* CHCCHCHO on the (100) surface of rhodium: rev-vdW-DF2 net Bader charge on the adsorbate -0.75 e, work function change on adsorption (one adsorbate per 1.16 nm²) -0.50 eV, highest harmonic wavenumber of the adsorbate 3050 cm-1
* HCOOH adsorbed on (211)-oriented iridium after prior adsorption of 1.6 C₅H₅ groups per nm², slab cell with a surface area of 1.82 nm²: rev-vdW-DF2 net Bader charge on the adsorbate -0.02 e, work function change on adsorption -0.25 eV, highest harmonic wavenumber of the adsorbate 3015 cm-1